tantalum at the (001) twist boundary (Σ5) of fcc iridium (substituting for Ir, 2.71 solute atoms per nm²) was studied in PBEsol + Landauer transport (remark: the same calculation in r2SCAN missed its lab check on pure metals' clean boundaries; may not be converged), where its additional specific resistance due to the solute equals 0.148 fΩ m², its area-specific resistance equals 0.749 fΩ m², its R̄ equals 60.4 % and its G/A (Landauer) equals 0.8071 ×10¹⁵ S/m². N-decorated Σ3 (112)[1-10] coherent twin boundary of bcc W (interstitial, 8.13 solute atoms per nm²) was studied in PBEsol with spin–orbit coupling + Landauer transport (remark: the same calculation in r2SCAN missed its lab check on pure metals' clean boundaries; may not be converged), where its additional specific resistance due to the solute equals 0.45 fΩ m², its area-specific resistance equals 1.64 fΩ m², its R̄ equals 56.1 % and its G/A (Landauer) equals 0.3428 ×10¹⁵ S/m². Within PBEsol + Landauer transport, the Ni-decorated Σ9 (114)[1-10] symmetric tilt grain boundary in fcc Cu (substituting for Cu, 0.92 solute atoms per nm²) (remark: the same calculation in r2SCAN missed its lab check on pure metals' clean boundaries; a lower structure may exist; the solute hardly binds there; the solute's site lies off the boundary plane; may not be converged) is found to have an additional specific resistance due to the solute of 0.009 fΩ m², an area-specific resistance of 0.127 fΩ m², a R̄ of 12.6 % and a G/A (Landauer) of 0.9924 ×10¹⁵ S/m². Within LAK + Landauer transport, the Al-decorated Σ9 (114)[1-10] symmetric tilt grain boundary in fcc Rh (substituting for Rh, 0.82 solute atoms per nm²) (remark: the same calculation in r2SCAN missed its lab check on pure metals' clean boundaries; may not be converged) is found to have an additional specific resistance due to the solute of 0.008 fΩ m², an area-specific resistance of 0.407 fΩ m², a R̄ of 49.3 % and a G/A (Landauer) of 1.212 ×10¹⁵ S/m².